r2SCAN+rVV10 predicts that Ti2CrPt (space group Ama2) (remark: not the ground state; doubtful) has a near-Fermi-level density of states (DOS, window half-width ≈ 0.2 eV) of 0.674 states/eV per atom, a spin polarization ratio near the Fermi energy of -26.87 % and a maximum atom-resolved spin moment of 2.437 Bohr magnetons. WC gives orthorhombic nickel trialuminide (NiAl3) (space group Pmmm, no. 47) (ε_biax = +0.8% in the (001) plane) a near-Fermi-level density of states (DOS, window half-width ≈ 0.2 eV) of 0.408 states/eV per atom and a mean carrier speed at the Fermi energy of 7.504 10⁵ m/s. SCAN gives tetragonal AuCu3 (space group I4/mmm, no. 139) (uniaxially strained by +4.5% along [001]) a theoretical band gap of 0.00 eV. Experiment gives unstrained AuCu3 (Fm-3m) a band gap of 0 eV (a metal, no gap). LDA gives triclinic C16H10ZnN4O2 (space group P-1, no. 2) (uniaxially strained by +2.4% along [100]) (remark: doubtful) a hole effective mass (harmonic mean over directions) of 4.036 mₑ. r2SCAN gives Ni3In2Bi (space group P6/mmm) a near-Fermi-level density of states (DOS, window half-width ≈ 0.2 eV) of 0.678 states/eV per atom. BLYP predicts that W2Ta2C3 (space group C2/m) has a near-Fermi-level density of states (DOS, window half-width ≈ 0.2 eV) of 0.330 states/eV per atom. PBEsol gives monoclinic Mg2SnZnO4 (space group P2/m, no. 10) (pressurized to 8 GPa) a CBM effective mass of 0.44 mₑ. HSE06+BSE predicts that tetragonal KNaPo (space group P4/nmm, no. 129) has a median of the optical transition energies of 3.630 eV.